Calculated properties

Within r2SCAN + T-matrix and Boltzmann transport, arsenic at an interstitial site in wurtzite aluminium nitride in P6$_3$mc (neutral, 1 unpaired electron, averaged over directions) (remark: this method missed its lab check; leaves out scattering by the defect's spin or reorientation) is found to have a defect concentration n$_d$ that lowers κ$_L$ by 10% at 300 K of 1.7e+18 per cm³ and a defect concentration n$_d$ that lowers κ$_L$ by 50% at 300 K of 2.9e+19 per cm³.
Ba on In's site in zinc-blende InP in F-43m (charge -1, no free-carrier scattering) was studied in r2SCAN + T-matrix and Boltzmann transport (remark: this method missed its lab check on dopants that give free carriers; the defect's scattering is probably a little low; rough, as an atom is too loosely held to be harmonic; its structure depends on the supercell's size), where its defect concentration n$_d$ that lowers κ$_L$ by 10% at 300 K equals 1.6e+18 per cm³ and its defect concentration n$_d$ that lowers κ$_L$ by 50% at 300 K equals 2.4e+19 per cm³.
Within PBEsol (partly with r2SCAN force constants) + T-matrix and Boltzmann transport, a selenium-for-oxygen substitution in monoclinic hafnium dioxide in P2$_1$/c (threefold O site, neutral, Se relaxed off the site, averaged over directions) (remark: the same calculation in r2SCAN missed its lab check; the host's anharmonic force constants fit less well than usual) is found to have a defect concentration n$_d$ that lowers κ$_L$ by 10% at 300 K of 4e+19 per cm³ and a defect concentration n$_d$ that lowers κ$_L$ by 50% at 300 K of 6.4e+20 per cm³.
Within PBEsol (partly with r2SCAN force constants) + T-matrix and Boltzmann transport, magnesium at an interstitial site in zinc-blende boron nitride (neutral) (remark: the same calculation in r2SCAN missed its lab check; from a small supercell, whose images affect the defect strongly) is found to have a defect concentration n$_d$ that lowers κ$_L$ by 10% at 300 K of 2.2e+18 per cm³ and a defect concentration n$_d$ that lowers κ$_L$ by 50% at 300 K of 3e+19 per cm³.
A sulfur-for-nitrogen substitution in beta-trisilicon tetranitride (2c (on the threefold axis) N site, charge -1, no free-carrier scattering, averaged over directions) was studied in PBEsol (partly with r2SCAN force constants) + T-matrix and Boltzmann transport (remark: the same calculation in r2SCAN missed its lab check on dopants that give free carriers; the defect's scattering is probably a little low; this method makes the pure crystal's conductivity far too high; a defect's relative effect may be much too large), where its defect concentration n$_d$ that lowers κ$_L$ by 10% at 300 K equals 7e+18 per cm³ and its defect concentration n$_d$ that lowers κ$_L$ by 50% at 300 K equals 1.1e+20 per cm³.
Within HSE06 (partly with r2SCAN force constants) + T-matrix and Boltzmann transport, Cr on In's site in bixbyite In2O3 in Ia-3 (C2-symmetric In site, neutral, 3 unpaired electrons) (remark: the same calculation in r2SCAN missed its lab check; leaves out scattering by the defect's spin or reorientation) is found to have a defect concentration n$_d$ that lowers κ$_L$ by 10% at 300 K of 3.1e+20 per cm³.
Within PBEsol (partly with r2SCAN force constants) + T-matrix and Boltzmann transport, cobalt at an interstitial site in zinc-blende gallium(III) arsenide in F$\bar{4}$3m (charge +1, 2 unpaired electrons, no free-carrier scattering) (remark: the same calculation in r2SCAN missed its lab check on dopants that give free carriers; the defect's scattering is probably a little low; leaves out scattering by the defect's spin or reorientation) is found to have a defect concentration n$_d$ that lowers κ$_L$ by 10% at 300 K of 1.4e+19 per cm³ and a defect concentration n$_d$ that lowers κ$_L$ by 50% at 300 K of 3e+20 per cm³.
Magnesium at an interstitial site in zinc-blende indium(III) arsenide (charge +2, no free-carrier scattering) was studied in PBEsol (partly with r2SCAN force constants) + T-matrix and Boltzmann transport (remark: the same calculation in r2SCAN missed its lab check on dopants that give free carriers; the defect's scattering is probably a little low; the host's gap nearly or wholly closes in this functional), where its defect concentration n$_d$ that lowers κ$_L$ by 10% at 300 K equals 1.8e+19 per cm³ and its defect concentration n$_d$ that lowers κ$_L$ by 50% at 300 K equals 3.8e+20 per cm³.
O on Sb's site in zinc-blende GaSb in F-43m (charge -1, O relaxed off the site, no free-carrier scattering) was studied in r2SCAN + T-matrix and Boltzmann transport (remark: this method missed its lab check on dopants that give free carriers; the defect's scattering is probably a little low), where its defect concentration n$_d$ that lowers κ$_L$ by 10% at 300 K equals 2.8e+18 per cm³ and its defect concentration n$_d$ that lowers κ$_L$ by 50% at 300 K equals 3.9e+19 per cm³.
Mg on C's site in 3C-SiC in F-43m (neutral, Mg relaxed off the site, like an interstitial beside a vacancy) was studied in HSE06 (partly with r2SCAN force constants) + T-matrix and Boltzmann transport (remark: the same calculation in r2SCAN missed its lab check; may not be converged in the phonon mesh; from a small supercell, whose images affect the defect strongly), where its defect concentration n$_d$ that lowers κ$_L$ by 10% at 300 K equals 1.9e+18 per cm³ and its defect concentration n$_d$ that lowers κ$_L$ by 50% at 300 K equals 3.3e+19 per cm³.
Within HSE06 (partly with r2SCAN force constants) + T-matrix and Boltzmann transport, Ce on Ga's site in ZnInGaO4 in R3m (ordered model, charge +1, no free-carrier scattering, averaged over directions) (remark: the same calculation in r2SCAN missed its lab check on dopants that give free carriers; the defect's scattering is probably a little low; the real, disordered material conducts heat much less well) is found to have a defect concentration n$_d$ that lowers κ$_L$ by 10% at 300 K of 3.4e+19 per cm³ and a defect concentration n$_d$ that lowers κ$_L$ by 50% at 300 K of 8.5e+20 per cm³.
Within r2SCAN + T-matrix and Boltzmann transport, V on Ga's site in beta-Ga2O3 in C2/m (octahedral Ga site, charge +2, no free-carrier scattering, averaged over directions) (remark: this method missed its lab check on dopants that give free carriers; the defect's scattering is probably a little low; the change in the bonds probably reaches beyond the atoms calculated) is found to have a defect concentration n$_d$ that lowers κ$_L$ by 10% at 300 K of 4.1e+19 per cm³ and a defect concentration n$_d$ that lowers κ$_L$ by 50% at 300 K of 7e+20 per cm³.
Within r2SCAN + T-matrix and Boltzmann transport, tantalum at an interstitial site in diamond cubic elemental silicon in Fd$\bar{3}$m (charge +2, 3 unpaired electrons, no free-carrier scattering) (remark: this method missed its lab check on dopants that give free carriers; leaves out scattering by the defect's spin or reorientation) is found to have a defect concentration n$_d$ that lowers κ$_L$ by 10% at 300 K of 1.7e+18 per cm³ and a defect concentration n$_d$ that lowers κ$_L$ by 50% at 300 K of 2.9e+19 per cm³.
Interstitial Cu in C in Fd-3m (charge -2, 1 unpaired electron, no free-carrier scattering) was studied in r2SCAN + T-matrix and Boltzmann transport (remark: this method missed its lab check on dopants that give free carriers; leaves out scattering by the defect's spin or reorientation), where its defect concentration n$_d$ that lowers κ$_L$ by 10% at 300 K equals 8.1e+17 per cm³ and its defect concentration n$_d$ that lowers κ$_L$ by 50% at 300 K equals 1e+19 per cm³.
Within HSE06 (partly with r2SCAN force constants) + T-matrix and Boltzmann transport, boron at an interstitial site in hexagonal gallium(III) nitride (charge +1, no free-carrier scattering, averaged over directions) (remark: the same calculation in r2SCAN missed its lab check on dopants that give free carriers; the defect's scattering is probably a little low) is found to have a defect concentration n$_d$ that lowers κ$_L$ by 10% at 300 K of 8.2e+18 per cm³ and a defect concentration n$_d$ that lowers κ$_L$ by 50% at 300 K of 1.2e+20 per cm³.
Within r2SCAN + T-matrix and Boltzmann transport, a chromium-for-boron substitution in zinc-blende boron monophosphide (charge -1, no free-carrier scattering) (remark: this method missed its lab check on dopants that give free carriers) is found to have a defect concentration n$_d$ that lowers κ$_L$ by 10% at 300 K of 1.7e+18 per cm³ and a defect concentration n$_d$ that lowers κ$_L$ by 50% at 300 K of 3.8e+19 per cm³.